Compound, Space group, System, Method, Surface energy σ [J m⁻²]
(1 0 0) tetragonal WRuNi2 surface, "I4/mmm, tetragonal", 3.6 Å thick film, r2SCAN, 2.74
AgCu, P4/mmm, "(110) surface, 8.2 Å film", r2SCAN, 1.25